CoOs(NH3)6(SCN)6 (P-1), 189Os Mössbauer parameters by r2SCAN+rVV10 => quadrupole coupling (Os) -15.03 mm/s, field gradient Vzz (Os) -21.1 ×10²¹ V/m², field gradient's asymmetry (Os) 0.64